DFT results

[r2SCAN+rVV10] (Lu, Nb) co-doped monoclinic HfO₂ (P21/c) with 6.25% Lu and 6.25% Nb on the cation sites, 0 GPa, Hf₂₈Lu₂Nb₂O₆₄ quasirandom supercell, single configuration: mass density ρ = 9.921 g/cm3, effective polar vibrational mode frequency = 341 cm^-1
[r2SCAN+rVV10] monoclinic (P21/c) Hf0.5Zr0.5O2 with Ca on 6.25% of the cation sites and compensating vacancies on 3.12% of the O sites, clamped to the polar phase's (001) plane at 0% biaxial strain, in its own lowest orientation, one quasi-random Hf15Zr15Ca2O62 cell: mass density ρ = 7.658 g/cm3, effective polar vibrational mode frequency = 345 cm^-1